{"formula": "Co2GaTaS6", "sg": "P63/mmc, hexagonal", "xc": "r²SCAN+rVV10", "remark": "the magnetic order is undecided", "magnetization M [Bohr magnetons per atom]": 0.02}
{"formula": "Ba3LaNb3O12", "sg": "P-1, triclinic", "xc": "r2SCAN meta-GGA", "volume [Å3/atom]": 14.2}
{"formula": "Mn3GaN", "sg": "Pm-3m", "xc": "r2SCAN meta-GGA", "K_0 [GPa]": 110}
{"formula": "Fe2Ni2Ir", "sg": "P21/m, monoclinic", "xc": "r2SCAN meta-GGA", "remark": "the magnetic order is undecided", "maximum local moment m_max [μ_B]": 3.24, "μ_0M_s [T]": 1.63, "Fermi-level spin polarization magnitude [%]": 50, "ferromagnetic stabilization energy relative to the lowest competing magnetic order [meV per magnetic atom]": 1}
{"formula": "CaVSiO4F", "sg": "C2/c", "xc": "r²SCAN+U", "calculated E_g (direct) [eV]": 1.80}
{"formula": "TaNb4Fe4Ge4(321) slab", "sg": "I4/m, tetragonal", "xc": "r2SCAN meta-GGA", "surface formation energy [J/m2]": 2.08}
{"formula": "ZnPdV2O6", "sg": "C2/m, monoclinic", "xc": "r²SCAN+U", "volume [Å3/atom]": 13.2}
{"formula": "TiSO4", "sg": "Fmm2", "xc": "r²SCAN+U+rVV10", "crystal density [g cm⁻³]": 2.08, "formation energy with respect to competing phases [meV atom⁻¹]": 154, "electronic DOS g(E_F) [per eV per atom]": 0.12}